DFT results

Task: estimate the rev-vdW-DF2 result for SiH<sub>3</sub>F* → SiH<sub>3</sub>* + F* on the Si-terminated TaSi<sub>2</sub>(10-12) surface.
Answer: fluorine-silicon distance in the activated complex (bond being broken) 2.09 angstrom, magnitude of the imaginary vibrational wavenumber at the saddle point, slab kept rigid 168 1/cm, net adsorbate charge at the transition state from Bader analysis -1.07 e and zero-point energy contribution to the forward activation barrier -0.04 eV

Q: What does rev-vdW-DF2 give for the reaction SiH3F* → SiH3* + F* on Si-terminated PtSi(011) (axes b < a < c)?
A: The fluorine-silicon distance in the activated complex (bond being broken) is 1.88 angstrom, the magnitude of the imaginary vibrational wavenumber at the saddle point, slab kept rigid is 307 1/cm, the net adsorbate charge at the transition state from Bader analysis is -0.25 e and the zero-point energy contribution to the forward activation barrier is -0.03 eV.

Task: estimate the rev-vdW-DF2 result for the F-transfer step from adsorbed SiHF to the Ru(0001) surface, SiHF* → SiH* + F* (remark: the barrier may be far too high, as the path may not begin at the reactant's lowest pose).
Answer: fluorine-silicon distance in the activated complex (bond being broken) 2.51 angstrom, magnitude of the imaginary vibrational wavenumber at the saddle point, slab kept rigid 150 1/cm, net adsorbate charge at the transition state from Bader analysis -0.06 e and zero-point energy contribution to the forward activation barrier -0.01 eV

Q: What does rev-vdW-DF2 give for SiHF* → SiH* + F* on the Si-terminated NiSi<sub>2</sub>(111) surface?
A: The fluorine-silicon distance in the activated complex (bond being broken) is 1.97 angstrom, the magnitude of the imaginary vibrational wavenumber at the saddle point, slab kept rigid is 179 1/cm, the net adsorbate charge at the transition state from Bader analysis is -0.39 e and the zero-point energy contribution to the forward activation barrier is -0.03 eV.

Task: estimate the rev-vdW-DF2 result for cleavage of fluorine from surface-bound SiF<sub>2</sub>I, with SiFI and F both staying adsorbed, on C54-TiSi<sub>2</sub>(111) terminated by silicon.
Answer: fluorine-silicon distance in the activated complex (bond being broken) 2.23 angstrom, magnitude of the imaginary vibrational wavenumber at the saddle point, slab kept rigid 141 1/cm, net adsorbate charge at the transition state from Bader analysis -0.87 e and zero-point energy contribution to the forward activation barrier -0.02 eV

Q: What does rev-vdW-DF2 give for the surface dissociation step SiH<sub>2</sub>F<sub>2</sub>* + * → SiH<sub>2</sub>F* + F* on Co/Si-terminated CoSi(100) (remark: it probably has a faster way to split)?
A: The fluorine-silicon distance in the activated complex (bond being broken) is 2.30 angstrom, the magnitude of the imaginary vibrational wavenumber at the saddle point, slab kept rigid is 23 1/cm, the net adsorbate charge at the transition state from Bader analysis is -0.61 e and the zero-point energy contribution to the forward activation barrier is -0.03 eV.

Task: estimate the rev-vdW-DF2 result for SiF<sub>2</sub>I* → SiFI* + F* on the Si-terminated CoSi<sub>2</sub>(111) surface.
Answer: fluorine-silicon distance in the activated complex (bond being broken) 2.32 angstrom, magnitude of the imaginary vibrational wavenumber at the saddle point, slab kept rigid 123 1/cm, net adsorbate charge at the transition state from Bader analysis -0.57 e and zero-point energy contribution to the forward activation barrier -0.03 eV

Task: estimate the rev-vdW-DF2 result for the surface dissociation step SiClF<sub>2</sub>* + * → SiClF* + F* on Ni/Si-terminated NiSi(111).
Answer: fluorine-silicon distance in the activated complex (bond being broken) 2.15 angstrom, magnitude of the imaginary vibrational wavenumber at the saddle point, slab kept rigid 117 1/cm, net adsorbate charge at the transition state from Bader analysis -0.56 e and zero-point energy contribution to the forward activation barrier -0.04 eV